## Fe4As2O9 [Pbam]
r2SCAN+U results
total magnetic moment per atom: 0.00 μB per atom

## tantalum monocarbide [P6_3/mmc]
r²SCAN results
Debye sound velocity: 4.34 km s⁻¹
longitudinal sound velocity along the fastest direction: 6.66 km s⁻¹
minimum acoustic velocity v_min over all propagation directions: 3.83 km s⁻¹
acoustic impedance Z (polycrystal): 95.8 MRayl
Cahill's glass limit of the phonon thermal conductivity at room temperature: 1.31 W/mK

## tungsten sulfoselenide [R3m]
HSE06+D3 results
total magnetic moment per atom: 0.00 μB per atom

## Au3TaTe4 [P-43m], temperature: 600, bands: hse06, carriers: holes, doping: 19
AMSET without the carriers' screening of phonons (r2SCAN's bands fitted to HSE06's, with spin-orbit coupling) results
hole mobility at 600 K (AMSET): 128 cm²/Vs
μ_h (AMSET, 600 K, second-best axis): 128 cm²/Vs
Fröhlich scattering fraction for holes in the impurity-free crystal at 600 K: 92 %
hole POP scattering rate at 600 K (undoped crystal): 32.4 per ps
μ_p from AMSET at 600 K and 10¹⁹ holes/cm³: 94 cm²/Vs
σ (p = 10¹⁹ cm⁻³, 600 K, AMSET): 150 S/cm

## LiInTi2O6 [R32]
r²SCAN results
cell volume per atom: 10.5 A^3/atom

## AgCuSb2Se4 [C2/c]
r²SCAN results
cell volume per atom: 25.6 A^3/atom

## Ac2HPO2 [Cmcm]
r2SCAN+D4 results
shear modulus: 40 GPa
Young's modulus (Y): 104 GPa

## Nb8InSb [P4/mmm]
r²SCAN results
shear modulus: 44 GPa
Young's modulus (Y): 121 GPa

## Be12Sn2O15 [P3m1]
r²SCAN results
bulk modulus K: 189 GPa

## Zn2Pt2SnO8 [Pnnm]
HSEsol results
theoretical smallest direct band-gap energy E_g,dir: 2.99 eV
density ρ: 8.94 g/cm3
decomposition energy ΔE_d (compound minus competing phases): 33 meV per atom

## Hf3Se [Cmcm]
r²SCAN results
density ρ: 12.76 g/cm3
decomposition energy ΔE_d (compound minus competing phases): 64 meV per atom
energy of cohesion: 6.04 eV/atom
total DOS at the Fermi energy: 0.55 per eV per atom

## hexagonal Ge5Sb2Te8
r2SCAN+rVV10 results
shear modulus: 30 GPa
Young's modulus (Y): 72 GPa

## Cu2In3Al [R3m]
r2SCAN, from the Fermi surface results
⟨ħω_p⟩: 7.78 eV

## Ag2CdGeTe4 [I-42m]
HSE06+D3 results
total magnetic moment per atom: 0.00 μB per atom

## OsMo2Te4 [P-1], temperature: 600, bands: hse06, carriers: electrons, doping: 19
strained cells' stresses (r2SCAN+rVV10) results
longitudinal (P-wave) modulus fed into AMSET: 86 GPa

## Ca2Pt3O8 [R-3m], temperature: 300
r²SCAN results
c-axis lattice thermal conductivity at room temperature from the Boltzmann transport equation with r2SCAN: 16.05 W/mK

## LuScAl6 [Fm-3m], spin-orbit: if heavy
the bands' velocities (r2SCAN, with PBEsol's spin-orbit correction) results
ħω_p (r2SCAN, incl. any SOC correction): 5.97 eV

## Hf3B3N [R-3m], spin-orbit: if heavy
the Boltzmann equation for a metal (on r2SCAN's electron-phonon coupling, with PBEsol's spin-orbit correction) results
phonon-limited electrical resistivity at room temperature (r2SCAN, including any spin-orbit correction): 23.08 μΩ-cm
minimum over directions of the phonon-limited resistivity ρ at room temperature (r2SCAN, with SOC correction if any): 21.11 μΩ-cm
resistivity anisotropy ρ_max/ρ_min (r2SCAN, with any spin-orbit correction): 1.34
conduction-electron mean free path at room temperature calculated with r2SCAN plus any correction for spin-orbit interaction: 11.1 nm
Drude relaxation time at room temperature: 16.7 fs
ρ(300 K) for 8 nm × 8 nm wire (r2SCAN, SOC-corrected where applicable): 46.3 μΩ-cm

## Th2NpO6 [P-3m1]
r2SCAN+U results
cell volume per atom: 14.2 A^3/atom

## GeB3 [Imma]
r²SCAN results
theoretical E_gap: 1.87 eV

## Y4CoAl3W4O24 [P1], (100)-oriented surface, ISPIN = 1
r2SCAN+rVV10 results
remark: may be polar
E_surf: 2.10 J m-2

## GeB4Se4 [I-4], (101) surface
r2SCAN+rVV10 results
E_surf: 0.89 J m-2

## Dy2Ge6Se9 [P-31m]
r2SCAN+rVV10 results
cell volume per atom: 24.1 A^3/atom

## YHfONS [P3m1], temperature: 300
Boltzmann equation in PET-MAD, on a structure that the potential relaxed and DFT didn't results
directionally averaged lattice contribution to the thermal conductivity at room temperature (MLFF + BTE): 12.16 W/mK
BTE-calculated κ_latt in the direction of easiest heat flow at room temperature (ML interatomic potential): 14.47 W/mK
lattice thermal conductivity along the least conductive direction at room temperature (BTE, machine-learned potential): 7.54 W/mK
MLIP-based Boltzmann-transport lattice thermal conductivity anisotropy (highest/lowest direction) at room temperature: 1.92
isotropic average of κ_l at room temperature in the absence of isotopic disorder (MLFF-based Boltzmann transport calculation): 12.25 W/mK
MLIP-BTE average phonon linewidth normalized by frequency at room temperature: 1.10 %

## B2 LaMg [Pm-3m]
r²SCAN results
total magnetic moment per atom: 0.00 μB per atom

## BaSr2Pt3H12 [C2/c]
r2SCAN+rVV10 results
orientation-averaged dn/dp: 21.79 10⁻³ per GPa
max. stress optical coefficient (SOC): 19.25 per TPa
maximum acousto-optic figure of merit M_2 for longitudinal waves: 42.20 10⁻¹⁵ s³/kg
maximum n⁷p²/(ρv) for Brillouin scattering: 554.3 10⁻⁹ m² s/kg

## La2Nd2O5 [C2/m]
r²SCAN results
remark: 4f moments left out
total magnetic moment per atom: 0.00 μB per atom

## lithium metavanadate [P2_1/c]
a symmetry test for piezoelectricity results
largest squared coupling factor of the longitudinal thickness mode: 0.0 %
maximum longitudinal piezoelectric strain coefficient: 0.0 pC/N
absolute value of the piezoelectric charge constant d_33 along the c axis: 0.0 pC/N
largest e_33 over all crystal orientations: 0.00 C/m²
maximum effective transverse piezoelectric coefficient e31,f: 0.00 C/m²
largest g_33 over all crystal orientations: 0.0 mV m/N

## Pd3SnO8 [P2_1/m]
r²SCAN results
cell volume per atom: 12.2 A^3/atom

## Mo5P4Te2 [R3m]
r2SCAN+D4 results
shear modulus: 59 GPa
Young's modulus (Y): 144 GPa

## SiTe2 [I41/acd]
r²SCAN results
cell volume per atom: 36.1 A^3/atom

## MgSnP2 [P-4m2], temperature: 300
r²SCAN results
lattice contribution to the thermal conductivity at room temperature, maximized over direction (Boltzmann equation, r2SCAN functional): 31.03 W/mK
isotopically pure average lattice thermal conductivity at room temperature (r2SCAN, BTE): 30.25 W/mK
four-phonon (4ph) share of scattering among the phonons responsible for heat transport at room temperature from the Peierls–Boltzmann equation in r2SCAN: 8.5 %
phonon MFP at 50% of cumulative κ_L at room temperature from the Boltzmann transport equation with r2SCAN: 200.5 nm
lattice contribution to the thermal conductivity along a at room temperature (Boltzmann transport, r2SCAN functional): 31.03 W/mK
r2SCAN lattice thermal conductivity κ_L in the b direction at room temperature from the phonon Boltzmann equation: 31.03 W/mK